Computed values

| crystal | space group | case | method | defect's donor level by HSE06, below the conduction-band bottom [eV] | defect's acceptor level by HSE06, above the valence-band top [eV] | defect's deepest level by HSE06, from the nearer band edge [eV] |
|---|---|---|---|---|---|---|
| trigonal AsTeI | P3m1 | missing I atom (v_{I}) | the study of a defect in HSE06 (on r2SCAN+rVV10's structures) | 0.61 | 0.82 | 0.61 |